Simulation summary

crystal  symmetry  system  method  remark  M_tot per cell [Bohr magnetons]  maximum local spin moment [Bohr magnetons]
TiSi₆C₇  R3m, rhombohedral  Al_Si center (site 6 of 6), 16.7% Al  r²SCAN+rVV10  doubtful  0.305  0.149
ordered Mg₀.₂Zn₀.₈O  Cm, monoclinic  N_O center (site 1 of 5), 1 in 15  PBEsol+D3  -  1  0.403
TiSrLiH₆  F4̄3m, cubic  V_Sr⁰ center, 36-atom cell  revPBE  -  2  0.283
SnHfSe₄  P3̄m1, trigonal  Sb_Sn center, 1 in 4  GGA-PBE  doubtful: the moment doesn't fit the electron count, so bands are partly filled on this k-mesh  0.648  0.078
CoFeLi₂O₄  R3̄m, rhombohedral  Mg_Li center, 1 in 8  GGA-PBEsol  doubtful  7  3.523
SiO2  C2/c  N substituting for O (site 3 of 3), 12.5% N  GGA-PBEsol  -  1  0.530
delafossite copper indium oxide  R3̄m, rhombohedral  Cu_In⁰ center, under -2% of biaxial strain in the (0001) plane, 28-atom cell  GGA-PBE  -  2  0.707
ordered AlAs₀.₅Sb₀.₅  P3m1, trigonal  Te_As center, 1 in 9  GGA-PBEsol  doubtful  0.369  0.006